First-principles data

1. sublimation Zn3(C5H12N3)3(Et)3(s) → Zn3(C5H12N3)3(Et)3(g) (C5H12N3 has SMILES CN(C)C(=[N-])N(C)C), molecular crystal, SG P-1, 2 f.u./primitive cell: rev-vdW-DF2 (remark: this method missed its lab check on differences between like compounds; this functional's sublimation energies depend on the pseudopotentials) static sublimation energy (no vibrations) 172.8 kJ/mol, sublimation enthalpy at 298 K (estimated as the static energy minus 2RT) 167.9 kJ/mol, energy to separate the crystal into unrelaxed molecules 187.5 kJ/mol, energy change of a free molecule on relaxing from its shape in the crystal -14.6 kJ/mol
2. solid Ga2(C8H5F3NO)2(OtBu)4 (C8H5F3NO has SMILES [O-]C(=Cc1ccccn1)C(F)(F)F), molecular crystal, space group P21/c, Z = 4 in the primitive cell, hypothetical structure based on the Al analogue: r²SCAN+rVV10//rev-vdW-DF2 (remark: the same calculation in rev-vdW-DF2 missed its lab check on differences between like compounds) static sublimation energy (no vibrations) 177.9 kJ/mol, sublimation enthalpy at 298 K (estimated as the static energy minus 2RT) 172.9 kJ/mol
3. solid V(iPr-amd)(C5Me5)Cl, molecular crystal, space group P21/c, 4 formula units per primitive cell: r²SCAN+rVV10//rev-vdW-DF2 (remark: the same calculation in rev-vdW-DF2 missed its lab check on differences between like compounds) static sublimation energy (no vibrations) 135.5 kJ/mol, sublimation enthalpy at 298 K (estimated as the static energy minus 2RT) 130.5 kJ/mol
4. solid Fe(C10H14O2)(CO)3 (C10H14O2 has SMILES CCCC(=O)OC1=CC=CCC1), molecular crystal, SG P21/c, 4 f.u./primitive cell: r²SCAN-D4//rev-vdW-DF2 (remark: the same calculation in rev-vdW-DF2 missed its lab check on differences between like compounds) static sublimation energy (no vibrations) 101.3 kJ/mol, sublimation enthalpy at 298 K 96.0 kJ/mol, D4 dispersion part of the static sublimation energy 62.1 kJ/mol
5. solid Ba(thd)2(thf)4, molecular crystal, SG C2/c, 2 f.u./primitive cell: rev-vdW-DF2 (remark: this method missed its lab check on differences between like compounds; this functional's sublimation energies depend on the pseudopotentials) static sublimation energy (no vibrations) 196.1 kJ/mol, sublimation enthalpy at 298 K (estimated as the static energy minus 2RT) 191.2 kJ/mol, energy to separate the crystal into unrelaxed molecules 216.7 kJ/mol, energy change of a free molecule on relaxing from its shape in the crystal -20.5 kJ/mol
6. the sublimation 1/2 Ni2(C8H20O4Sb)4(s) → NiC16H40O8Sb2(g), molecular crystal, space group P-1, 1 formula unit per primitive cell: r²SCAN-D4//rev-vdW-DF2 (remark: the same calculation in rev-vdW-DF2 missed its lab check on differences between like compounds) static sublimation energy (no vibrations) 206.5 kJ/mol, sublimation enthalpy at 298 K (estimated as the static energy minus 2RT) 201.6 kJ/mol
7. solid Mo(C11H19N2)4 (C11H19N2 has SMILES CC(C)(C)c1cc(C(C)(C)C)[n-]n1), molecular crystal, SG C2/c, 2 f.u./primitive cell: PBE0-D4//rev-vdW-DF2 (remark: the same calculation in rev-vdW-DF2 missed its lab check on differences between like compounds) static sublimation energy (no vibrations) 154.0 kJ/mol, sublimation enthalpy at 298 K (estimated as the static energy minus 2RT) 149.1 kJ/mol, D4 dispersion part of the static sublimation energy 193.9 kJ/mol
8. sublimation 1/2 Ta2(C3H9NSi)2(NMe2)6(s) → TaC9H27N4Si(g) (C3H9NSi has SMILES C[Si](C)(C)[N-2]), molecular crystal, SG P-1, 6 f.u./primitive cell: PBE0-D4//rev-vdW-DF2 (remark: the same calculation in rev-vdW-DF2 missed its lab check on differences between like compounds) static sublimation energy (no vibrations) 117.3 kJ/mol, sublimation enthalpy at 298 K (estimated as the static energy minus 2RT) 112.3 kJ/mol
9. solid Cr(tBu-amd)2(C4H6N3) (C4H6N3 has SMILES Cc1n[n-]c(C)n1), molecular crystal, space group C2/c, 2 formula units per primitive cell: r²SCAN+rVV10//rev-vdW-DF2 (remark: the same calculation in rev-vdW-DF2 missed its lab check on differences between like compounds) static sublimation energy (no vibrations) 153.4 kJ/mol, sublimation enthalpy at 298 K 148.6 kJ/mol
10. solid Zr(C12H28N2Si2)2 (C12H28N2Si2 has SMILES C[Si](C)(C)[N-]C1CCCCC1[N-][Si](C)(C)C), molecular crystal structure, sp. gr. P31, primitive cell containing 3 f.u.: PBE0-D4//rev-vdW-DF2 (remark: the same calculation in rev-vdW-DF2 missed its lab check on differences between like compounds) static sublimation energy (no vibrations) 124.6 kJ/mol, sublimation enthalpy at 298 K (estimated as the static energy minus 2RT) 119.6 kJ/mol, D4 dispersion part of the static sublimation energy 151.7 kJ/mol
11. solid Y(hfac)3(C4H6N2)2 (C4H6N2 has SMILES Cn1ccnc1), molecular crystal, C2/c, Z = 2 per primitive cell, hypothetical packing taken from the Dy analogue, ordered model of a disordered structure: PBE0-D4//rev-vdW-DF2 (remark: the same calculation in rev-vdW-DF2 missed its lab check on differences between like compounds) static sublimation energy (no vibrations) 146.2 kJ/mol, sublimation enthalpy at 298 K 139.0 kJ/mol, D4 dispersion part of the static sublimation energy 150.0 kJ/mol
12. solid Cd(C8H18O4)(hfac)2 (C8H18O4 has SMILES COCCOCCOCCOC), molecular crystal, space group Pna21, 4 formula units per primitive cell: PBE0-D4//rev-vdW-DF2 (remark: the same calculation in rev-vdW-DF2 missed its lab check on differences between like compounds) static sublimation energy (no vibrations) 112.9 kJ/mol, sublimation enthalpy at 298 K 107.3 kJ/mol, D4 dispersion part of the static sublimation energy 115.7 kJ/mol
13. the sublimation Hf2(C7H17N2O)2(OiPr)6(s) → Hf2(C7H17N2O)2(OiPr)6(g) (C7H17N2O has SMILES CN(C)CC([O-])CN(C)C), molecular crystal, space group C2/c, 4 formula units per primitive cell, hypothetical packing copied from the Zr analogue, an ordered model of a disordered crystal: r²SCAN+rVV10//rev-vdW-DF2 (remark: the same calculation in rev-vdW-DF2 missed its lab check on differences between like compounds) static sublimation energy (no vibrations) 199.5 kJ/mol, sublimation enthalpy at 298 K (estimated as the static energy minus 2RT) 194.5 kJ/mol
14. process 1/2 Yb2(C5H5)4(NH2)2 (solid) → YbC10H12N (gas), molecular crystal, space group I222: r²SCAN+rVV10//rev-vdW-DF2 (remark: the same calculation in rev-vdW-DF2 missed its lab check on differences between like compounds) static sublimation energy (no vibrations) 216.0 kJ/mol, sublimation enthalpy at 298 K 207.7 kJ/mol
15. sublimation Ga2(C6H15OSi)4H2(s) → Ga2(C6H15OSi)4H2(g) (C6H15OSi has SMILES CC(C)(C)[Si](C)(C)[O-]), molecular crystal, space group Pbcn, 4 formula units per primitive cell, hypothetical packing copied from the Al analogue: r²SCAN+rVV10//rev-vdW-DF2 (remark: the same calculation in rev-vdW-DF2 missed its lab check on differences between like compounds) static sublimation energy (no vibrations) 157.9 kJ/mol, sublimation enthalpy at 298 K (estimated as the static energy minus 2RT) 153.0 kJ/mol
16. sublimation Zr2(C7H17N2O)2(OiPr)6(s) → Zr2(C7H17N2O)2(OiPr)6(g) (C7H17N2O has SMILES CN(C)CC([O-])CN(C)C), C2/c molecular crystal, primitive cell of 4 formula units, disorder represented by an ordered model: r²SCAN+rVV10//rev-vdW-DF2 (remark: the same calculation in rev-vdW-DF2 missed its lab check on differences between like compounds) static sublimation energy (no vibrations) 199.3 kJ/mol, sublimation enthalpy at 298 K (estimated as the static energy minus 2RT) 194.4 kJ/mol
17. solid Pb(C12H20P)2 (C12H20P has SMILES CC(C)(C)c1ccc(C(C)(C)C)[p-]1), molecular crystal, space group P21/c, 8 formula units per primitive cell, an ordered model of a disordered crystal: r²SCAN+rVV10//rev-vdW-DF2 (remark: the same calculation in rev-vdW-DF2 missed its lab check on differences between like compounds) static sublimation energy (no vibrations) 143.3 kJ/mol, sublimation enthalpy at 298 K (estimated as the static energy minus 2RT) 138.3 kJ/mol